Simulation summary

trigonal Ga2TeSe (space group P3m1) | r²SCAN+D3(BJ) | ΔEf -0.52 eV per atom
HfSnS4 (space group P-3m1) | HSE06+D3(BJ) | calculated maximum bandgap in the neighbourhood of the Fermi energy 1.960 eV | calculated energy gap between occupied and unoccupied states 1.960 eV
tetragonal Ti3FeRh2 (space group P4/mmm), (101) slab, film 5.6 angstroms in thickness | HSE06 | calculated band gap 0.00 eV
BaMg2AgSi (space group I4mm), (100) surface, 6.8 Å film | r2SCAN | mean distance to the closest neighbouring atom 2.822 Å | film thickness t from the outermost nuclear positions 4.655 Å | minimum interatomic distance 2.604 Å
monoclinic Cd2Hg2Mg3Zn3Se10 (space group Pm) | PBEsol | mh* (harmonic average over directions) 0.168 m_e | median energy of optical transitions 4.747 eV | mixing energy relative to CdHgZn3Se5 and CdHgMg3Se5 in the R3m structure 4.856 meV atom⁻¹
PtZn (space group Pmmn) | PBEsol | DOS within ~0.4 eV of EF 0.325 states/eV per atom
triclinic In2Al4PSb5 (space group P1), neutral P on the Al site (site 1 of 4), relative to the pure elements, supercell of 24 atoms | PBEsol | formation enthalpy 1.61 eV
Al2O3 (space group C2/c), (010) surface, 11.5 Å film | r2SCAN | valence band maximum below the vacuum level 7.34 eV
monoclinic Ta2Mo2Se7Te (space group Pm), neutral Mo on the Ta site (next to 4 Se and 2 Te), 24-atom host supercell | HSE12s | DOS within ~0.4 eV of EF 0.382 states/eV per atom
CoGaGe, slab cut parallel to the (110) plane, thickness ≈ 10 Å, indices referred to the ordered cell, Mn substituted for the outermost Co | PBEsol+DMFT | largest paramagnetic-state d-shell local moment at long times 3.187 μB | largest instantaneous d-shell magnetic moment 3.387 μB
hexagonal Nb2GaN (space group P6_3/mmc), neutral interstitial Ar, relative to the pure elements, supercell of 32 atoms | r2SCAN | formation enthalpy 10.37 eV
Pd6Cu2Ge (space group P-62m), (10-10) surface, 6.3 Å film | r2SCAN | DOS within ~0.2 eV of EF 0.482 states/eV per atom
Tl2ReCl2Br4 (space group C2/m), (001) surface, 17.7 Å film | HLE16 (remark: not the ground state) | conduction band minimum below the vacuum level 5.86 eV
PtAu (space group Cmmm), (100) surface, 9.7 Å film | vdW-DF3-opt1 | WF 5.27 eV
orthorhombic ruthenium diboride, Pt on the Ru site, substitution level 1/8 | MACE-MPA-0 (machine-learned potential) | substitution energy E_sub 1.18 eV
rhombohedral MgCoO3 (space group R-3), (0001) slab, film 9.0 angstroms in thickness | WC | calculated band gap 0.00 eV
cubic MoNi5 (space group F-43m), Fe on the Mo site, substitution level 1/4 | r2SCAN | DOS within ~0.4 eV of EF 0.919 states/eV per atom | DOS spin polarization near EF -15.29 % | net spin magnetisation per cell 9.327 μB | largest on-site spin moment 3.435 μB
Cs2CuMnCl6 (space group I4/mmm), (100) surface, 7.2 Å film | r2SCAN | conduction band minimum below the vacuum level 5.48 eV
orthorhombic WTa2Ru5 (space group Fmm2) | HISS | cell volume per atom 14.6 Å³ per atom
WRh4Pt4 (space group I4/mmm), (001) surface, 7.8 Å film | r2SCAN | WF 5.14 eV
Zr4InC2S (space group P-6m2), (11-20) surface, 5.0 Å film | PBEsol | surface energy 2.28 J/m²
Cs2RbMnO4 (space group Imm2), (100) surface, 15.7 Å film | MACE-MPA-0 (machine-learned potential) | surface energy 0.33 J/m²
orthorhombic Ru4Ni (space group Immm), (010) slab, film 5.5 angstroms in thickness | HSE06 | calculated band gap 0.00 eV
trigonal Y3ScC2Se2 (space group P3m1), (11-20) slab, film 3.7 angstroms in thickness | LDA | conduction band minimum below the vacuum level 2.73 eV